First-principles data

## Pd8In2As (P4/mmm)
GGA-PBEsol results
ρph(300 K) along the most conductive axis: 10.37 uOhm cm
resistivity anisotropy ρ_max/ρ_min: 1.59
Ziman resistivity ρe-ph at T = 77 K: 2.18 uOhm cm
temperature coefficient of resistivity (TCR) due to electron-phonon scattering at room temperature: 0.352 % per K
Drude relaxation time at room temperature: 28.6 fs
unscreened plasma energy ħω_p calculated with the PBEsol functional: 3.80 eV

## La2Al17 (R-3m)
r²SCAN results
ρph(300 K) along the most conductive axis: 24.33 uOhm cm

## TaSb2 (tantalum diantimonide) (C2/m)
GGA-PBEsol results
ρph(300 K) along the most conductive axis: 39.34 uOhm cm
resistivity anisotropy ρ_max/ρ_min: 1.54
Ziman resistivity ρe-ph at T = 77 K: 7.70 uOhm cm
temperature coefficient of resistivity (TCR) due to electron-phonon scattering at room temperature: 0.355 % per K
Drude relaxation time at room temperature: 44.3 fs
unscreened plasma energy ħω_p calculated with the PBEsol functional: 1.57 eV

## NiBe2 (Fddd)
GGA-PBEsol results
ρph(300 K) along the most conductive axis: 8.47 uOhm cm
resistivity anisotropy ρ_max/ρ_min: 2.39
Ziman resistivity ρe-ph at T = 77 K: 0.92 uOhm cm
temperature coefficient of resistivity (TCR) due to electron-phonon scattering at room temperature: 0.456 % per K
Drude relaxation time at room temperature: 18.3 fs
unscreened plasma energy ħω_p calculated with the PBEsol functional: 5.03 eV

## Fe5Ni4 (I4/mmm)
GGA-PBEsol results
ρph(300 K) along the most conductive axis: 3.29 uOhm cm
average phonon-limited current spin polarization: 79 %
absolute value of the average spin polarisation of the phonon-limited current: 79 %
largest phonon-limited transport spin polarisation along any direction: 90 %

## Ba2NiSi3 (P-62m)
r²SCAN results
ρph(300 K) along the most conductive axis: 20.66 uOhm cm

## Ca2Cu3AlGe4 (C222)
r²SCAN results
ρph(300 K) along the most conductive axis: 11.34 uOhm cm
resistivity anisotropy ρ_max/ρ_min: 1.38
ρph(77 K) from Ziman's formula with r2SCAN: 2.05 uOhm cm
temperature coefficient of resistivity (TCR) due to electron-phonon scattering at room temperature, calculated with r2SCAN: 0.364 % per K
Drude mean free time of electrons at room temperature from the r2SCAN functional: 19.0 fs
plasma energy ħω_p (r2SCAN): 4.47 eV

## ScTi4N5 (Immm)
r²SCAN results
ρph(300 K) along the most conductive axis: 21.32 uOhm cm

## ordered Hf0.5Ti1.5N (Amm2)
r²SCAN results
ρph(300 K) along the most conductive axis: 15.31 uOhm cm

## Hf5TaC6 (C2/m)
GGA-PBEsol results
ρph(300 K) along the most conductive axis: 13.05 uOhm cm
resistivity anisotropy ρ_max/ρ_min: 1.07
Ziman resistivity ρe-ph at T = 77 K: 1.25 uOhm cm
temperature coefficient of resistivity (TCR) due to electron-phonon scattering at room temperature: 0.493 % per K
Drude relaxation time at room temperature: 16.5 fs
unscreened plasma energy ħω_p calculated with the PBEsol functional: 4.69 eV

## FeCo3Al2 (P-3m1)
GGA-PBEsol results
ρph(300 K) along the most conductive axis: 12.09 uOhm cm
average phonon-limited current spin polarization: 100 %
absolute value of the average spin polarisation of the phonon-limited current: 100 %
largest phonon-limited transport spin polarisation along any direction: 100 %

## Hf2N (dihafnium nitride) (Pnnm)
r²SCAN results
ρph(300 K) along the most conductive axis: 17.38 uOhm cm
resistivity anisotropy ρ_max/ρ_min: 2.49
ρph(77 K) from Ziman's formula with r2SCAN: 3.78 uOhm cm
temperature coefficient of resistivity (TCR) due to electron-phonon scattering at room temperature, calculated with r2SCAN: 0.404 % per K
Drude mean free time of electrons at room temperature from the r2SCAN functional: 10.9 fs
plasma energy ħω_p (r2SCAN): 4.00 eV